Computed values

With transition-state theory on RPBE-D3(0) on r2SCAN+rVV10 geometries, we obtain for one H2 molecule on free-standing graphene with a six-atom hole (one ring) whose 6 rim atoms are replaced by O (remark: not checked against measurements; rough, by a factor of ten or more; no tunnelling) a log10(k/s⁻¹) for crossing the permeation barrier, per pore, from the gas at 1 bar and 25 °C of 6.5 and a log10(k/s⁻¹) for crossing the permeation barrier, per pore, from the gas at 1 bar and 400 °C of 7.5.